Simulation summary

With PBEsol ΔSCF on r²SCAN+rVV10 geometries, we obtain for a surface Mg atom (bonded to 5 O, and to N of the adsorbate; 0.1 Å above the adsorbate-free surface's top heavy atom; one of 2 alike) beside intact adsorbed N2H4 on bare MgO(100) (coverage 0.71 per nm²) a Mg 2p3/2 binding energy shift relative to the substrate peak of 0.62 eV.